Calculated properties

r2SCAN+rVV10 predicts that berndtite (tin disulfide) (P-3m1) has a calculated E_g^dir of 2.20 eV. Experiment gives it a smallest direct gap of 2.88 eV (CdI2 type, single crystal, forbidden direct transitions, optical absorption).
the study of a defect (r2SCAN, against HSE06's band edges) gives an As-site vacancy in CaMgZnAs2 (P3m1) an energy of formation of the defect with the Fermi energy at the gap centre, in the growth limit that favours it of 2.32 eV.
DFT-r2SCAN predicts that FeCoAs (P-62m) has a maximum on-site magnetic moment of 2.81 μB, a μ_0M_s of 0.00 T, a Fermi-level spin polarization magnitude of 0.0 % and an energy gain of the FM state over the most stable alternative spin configuration of -7 meV per magnetic atom.
r2SCAN0 gives tetragonal rubidium calcium fluoride a calculated electronic band gap of 10.10 eV. Measurements on RbCaF3 (perovskite, Pm-3m) find a band gap of 10.8 eV (impurity luminescence excitation spectrum).
DFT-HSE06 predicts that AuCrSe2 (P63/mmc) has a calculated E_g^dir of 2.04 eV.
r2SCAN+U gives CsNiFeF6 (P-4m2) a maximum on-site magnetic moment of 4.02 μB, a μ_0M_s of 0.00 T and an energy gain of the FM state over the most stable alternative spin configuration of -43 meV per magnetic atom.
DFT-r2SCAN predicts that Mn3Ir4 (I4/mmm) has a net spin moment of 0.00 μB/atom.
DFT-HSE06 gives RbLiSi2 (Fd-3m) a calculated E_g^dir of 1.49 eV.